Within rSCAN, HfZrNi2Au2Si4 (P-4m2, tetragonal) (superlattice with a 1 + 1 repeat) is found to have a density of states within about 0.4 eV of the Fermi level of 0.345 states/eV per atom.
Within r2SCAN, BaLaLuO2 (P4/mmm, tetragonal) (superlattice with a 1 + 1 repeat) is found to have a density of states within about 0.4 eV of the Fermi level of 0.656 states/eV per atom.
Within r2SCAN, TiFe2Al (Fm-3m) is found to have a density of states within about 0.4 eV of the Fermi level of 0.778 states/eV per atom, a spin polarisation near the Fermi level of -79.47 % and a largest spin moment on one atom of 0.783 μB.
Within v2-sregTM, TaNbMn2Fe2 (Pmma, orthorhombic) (superlattice with a 2 + 2 repeat) is found to have a density of states within about 0.4 eV of the Fermi level of 1.393 states/eV per atom.
Fe3Pt4Ni (I4/mmm, tetragonal) was studied in HSE06 (remark: doubtful: the cells may be in different spin or electronic states, so their differences needn't come from the stated change), where its density of states within about 0.4 eV of the Fermi level equals 0.358 states/eV per atom, its spin polarisation near the Fermi level equals -42.44 % and its largest spin moment on one atom equals 3.675 μB.
Within WC, palladium silicide (Pd2Si) (Fm-3m, cubic) is found to have a density of states within about 0.4 eV of the Fermi level of 0.480 states/eV per atom.
Zr2HfTiSi4 (P21, monoclinic) (superlattice with a 2 + 2 repeat) was studied in LAK, where its density of states within about 0.4 eV of the Fermi level equals 0.298 states/eV per atom.
WIr2Pt2 (P4/n) (2 + 2 superlattice) was studied in r2SCAN, where its density of states within about 0.4 eV of the Fermi level equals 0.816 states/eV per atom.
Within OFR2, Ir3Rh3Sn2 (R-3m, rhombohedral) (superlattice with a 2 + 2 repeat) is found to have a density of states within about 0.4 eV of the Fermi level of 1.036 states/eV per atom.
Within PBEsol, Sc2MnFeCoAl (P21/m, monoclinic) (superlattice with a 1 + 1 repeat) is found to have a density of states within about 0.4 eV of the Fermi level of 0.959 states/eV per atom, a spin polarisation near the Fermi level of -6.05 % and a largest spin moment on one atom of 1.595 μB.
Ni3Pd3Sn2 (P21/m) (2 + 2 superlattice) was studied in mBEEF, where its density of states within about 0.4 eV of the Fermi level equals 0.681 states/eV per atom.
Y2FeAu (P4/mmm, tetragonal) was studied in HSE06, where its density of states within about 0.4 eV of the Fermi level equals 0.464 states/eV per atom and its spin polarisation near the Fermi level equals 13.76 %.
Zr4SeS (C2/m, monoclinic) was studied in HSE12s, where its density of states within about 0.4 eV of the Fermi level equals 0.432 states/eV per atom.
Within LDA, Ir2Rh4Al3Ga3 (Pmmm) (1 + 1 superlattice) is found to have a density of states within about 0.4 eV of the Fermi level of 0.378 states/eV per atom.
Mn2CoSn (F-43m, cubic) was studied in HSE06, where its density of states within about 0.4 eV of the Fermi level equals 0.127 states/eV per atom, its spin polarisation near the Fermi level equals 81.83 % and its largest spin moment on one atom equals 3.917 μB.
Within r2SCAN, Sc2NiRuGa2 (Pmma, orthorhombic) (superlattice with a 1 + 1 repeat) is found to have a density of states within about 0.4 eV of the Fermi level of 0.729 states/eV per atom.
Within PBEsol, Sr2Ag4ZnGe3 (P-4m2, tetragonal) is found to have a density of states within about 0.4 eV of the Fermi level of 0.438 states/eV per atom.
Co4ZrTiSi4 (P4/mmm) (1 + 1 superlattice) was studied in r2SCAN, where its density of states within about 0.4 eV of the Fermi level equals 0.524 states/eV per atom.
TaCoNiAl (F-43m) (1 + 1 superlattice) was studied in LDA, where its density of states within about 0.4 eV of the Fermi level equals 0.865 states/eV per atom, its shear modulus (Hill average) equals 51.15 GPa, its Young's modulus (Hill average) equals 142.9 GPa, its highest zone-centre vibration of the computed cell equals 316.9 cm⁻¹, its Poisson's ratio (Hill average) equals 0.397 and its longitudinal speed of sound in a polycrystal equals 5.274 km/s.
Within r²SCAN+rVV10, NbTaCo3Ag (R3m) is found to have a density of states within about 0.4 eV of the Fermi level of 1.334 states/eV per atom.
Within HISS, La2VWN4 (P4/mmm, tetragonal) (superlattice with a 1 + 1 repeat) is found to have a density of states within about 0.4 eV of the Fermi level of 0.282 states/eV per atom.
Within r2SCAN, VW2Si3C6 (P3m1, trigonal) is found to have a density of states within about 0.4 eV of the Fermi level of 0.383 states/eV per atom.
Within PBEsol, Zr6SnPb (P-6m2) (1 + 1 superlattice) is found to have a density of states within about 0.4 eV of the Fermi level of 0.972 states/eV per atom.
Within r²SCAN+SOC, L12 TiPd3 (Pm-3m, cubic) is found to have a density of states within about 0.4 eV of the Fermi level of 0.815 states/eV per atom.